crystal  system  functional  Mn–C distance (bond broken in the reaction) [Å]  manganese-carbon bond order from Mayer analysis for the bond that the reaction breaks  H–O distance (bond broken in the reaction) [Å]  hydrogen-oxygen bond order from Mayer analysis for the bond that the reaction breaks  Mn-O bond distance (bond that forms during the reaction) [Å]  Mn-O MBO (bond formed on reaction)
reactant complex of the gas-phase protolysis MnCp2 + CH3CH2OH → Mn(CH3CH2O)Cp + CpH  sextet  ωB97X-D3(BJ)  2.35  1.16  0.97  0.91  2.24  0.26